Calculated properties

We ran PBEsol on HSE06 geometries on an In–vacancy defect pair (InZn–VZn) in wurtzite ZnO (charge 0, spin 1/2, about C1 symmetry, nucleus: Zn with 4 O at 1.93 to 2.00 Å, 2.0 Å from the atom with the most spin) and found that its ⁶⁷Zn electric quadrupole coupling e²qQ/h is 12.7 MHz and its integrated spin magnetization in the atom's Voronoi volume is 0.013 electrons.